With transition-state theory on HSE06-D3(BJ)//r2SCAN+rVV10, we obtain for the reaction O-H* + Mo(PhEt)2 → O-Mo(PhEt)(PhEt·H)* (Mo(PhEt)2 = bis(ethylbenzene)molybdenum) at a full inhibitor layer of (dimethylamino)trimethylsilane (bound by SiMe3(NMe2) + H* → SiC3H9* + C2H7N; 2.8 per nm²), less one molecule per cell, on amorphous SiO2 with 4.1 OH per nm² (1.45 nm² cell, gas at 10 Pa) (remark: not checked against measurements; a spectator ligand has slipped on or left its metal; from a constrained structure, not a true saddle; one patch of a glass that a learned potential made; the slab has a lower form; with estimated vibrations) a log10(r_net / s⁻¹) per site at 150 °C, competing reactions neglected of -23.6, a log10(r_net / s⁻¹) per site at 250 °C, competing reactions neglected of -19.5 and a log10(r_net / s⁻¹) per site at 350 °C, competing reactions neglected of -17.7.

With transition-state theory on rev-vdW-DF2//r2SCAN+rVV10, we obtain for the reaction [C11H19O2]* + Ru(tmm)(CO)3 → [C11H19O2]Ru(tmm)(CO)2* + CO (Ru(tmm)(CO)3 = tricarbonyl(trimethylenemethane)ruthenium) at a full inhibitor layer of 2,2,6,6-tetramethyl-3,5-heptanedione (enol) (bound by Hthd → C11H19O2* + ½ H2; 1.9 per nm²) on clean Ru(0001) (1.57 nm² cell, gas at 10 Pa) (remark: not checked against measurements; an unconfirmed saddle; with estimated vibrations) a log10(r_net / s⁻¹) per site at 150 °C, competing reactions neglected of -20.1, a log10(r_net / s⁻¹) per site at 250 °C, competing reactions neglected of -16.5 and a log10(r_net / s⁻¹) per site at 350 °C, competing reactions neglected of -14.0.

With transition-state theory on HSE06-D3(BJ)//r2SCAN+rVV10, we obtain for the reaction [C2H3O2]* + WCl5 → Cl* + [C2H3O2]WCl4 at a full inhibitor layer of acetic acid (bound by AcOH + NH2* → C2H3O2* + NH3; 4.3 per nm²) on amorphous Si3N4 with 4.3 NH2 and 4.3 NH per nm² (1.16 nm² cell, gas at 10 Pa) (remark: not checked against measurements; its edge-sharing tetrahedra may be unusually reactive; one patch of a glass that a learned potential made; the slab has a lower form; with estimated vibrations) a log10(r_net / s⁻¹) per site at 250 °C, competing reactions neglected of -3.8, a log10(r_net / s⁻¹) per site at 400 °C, competing reactions neglected of -3.0 and a log10(r_net / s⁻¹) per site at 550 °C, competing reactions neglected of -2.6.